Mn₅Co₆Ga (space group No. 65) was studied in r2SCAN meta-GGA, where its magnetization M equals 1.67 μB per atom.
LuZnGaO₄ (space group No. 160) was studied in r2SCAN meta-GGA, where its magnetization M equals 0.00 μB per atom.
Within r2SCAN+rVV10, RbScF₄ (space group No. 63) is found to have a magnetization M of 0.00 μB per atom.
Within r2SCANh, YBiO₃ (space group No. 161) is found to have a magnetization M of 0.00 μB per atom.
Fe3NiP4 (space group Pm) was studied in r2SCAN meta-GGA, where its magnetization M equals 0.20 μB per atom.
Tb₂Hf₂O₅Se₂ (space group No. 139) was studied in r2SCAN meta-GGA (remark: 4f moments left out), where its magnetization M equals 0.00 μB per atom.
Ti7Ni6 (space group R-3m) was studied in r2SCAN meta-GGA (remark: the magnetic order is undecided), where its magnetization M equals 0.24 μB per atom.
Within r2SCAN meta-GGA, OsP₄ (space group No. 20) is found to have a magnetization M of 0.00 μB per atom.